| crystal | symmetry | system | method | mean outward relaxation of the nearest neighbours around the defect [Å] | largest atomic shift in the host crystal [Å] |
|---|---|---|---|---|---|
| W$_2$SSe$_3$ | P-3m1, #164 | neutral vacancy on the Se sublattice ($\mathrm{V_{Se}}$) (site 3 of 3), 36-atom simulation cell | PBE+D3(BJ) | -0.057 | 0.064 |
| Al$_3$GaP$_2$As$_2$ | P1, #1 | neutral Al on the Ga site ($\mathrm{Al_{Ga}}$), 32-atom simulation cell | GGA-PBEsol | 0.004 | 0.008 |